{"formula": "bare Ru(0001)", "case": "reaction RuO4 → RuO3* + O* at a full inhibitor layer of pivalic acid (bound by tBuCOOH → C5H9O2* + ½ H2; 3.8 per nm²), 1.57 nm² cell, gas at 10 Pa", "xc": "transition-state theory on optB88-vdW//r2SCAN+rVV10", "remark": "not checked against measurements; from a constrained structure, not a true saddle; its electronic state is in doubt; the inhibitors move aside, over an unknown barrier; with estimated vibrations", "log10 of the net rate per site in s⁻¹, ignoring competing reactions (150 °C)": 4.3, "log10 of the net rate per site in s⁻¹, ignoring competing reactions (250 °C)": 4.3, "log10 of the net rate per site in s⁻¹, ignoring competing reactions (350 °C)": 4.2}
{"formula": "MoN (molybdenum mononitride)", "sg": "Pnma, orthorhombic", "case": "vacancy-mediated silver diffusion, substituting for Mo, with an Mo vacancy partner, cell setting b < c < a", "xc": "r²SCAN", "remark": "not checked against measurements; the perfect host can distort, which makes this less sure; a structure wasn't relaxed in its final electronic state", "solute-vacancy binding energy (positive if they attract) [eV]": 0.57}
{"formula": "adsorbed TMA on clean molybdenum (110)", "case": "associative (non-dissociative) adsorption at 0.89 nm⁻²", "xc": "vdW-DF2", "remark": "the same calculation in r2SCAN+rVV10 missed its lab check; at best metastable, as a reacted form is lower in r2SCAN+rVV10", "adsorption energy (against half a free Al2Me6 molecule) [eV]": -0.62}
{"formula": "the reaction CHNH2* → CHNH* + H* on Ni/Si-terminated NiSi(010) (axes b < a < c)", "xc": "harmonic transition-state theory on RPBE//rev-vdW-DF2", "log10 of the forward rate constant in s⁻¹ (200 °C)": 5.1, "log10 of the forward rate constant in s⁻¹ (300 °C)": 6.5, "log10 of the forward rate constant in s⁻¹ (400 °C)": 7.5, "log10 of the backward rate constant in s⁻¹ (300 °C, per site at unit coverages)": 3.9}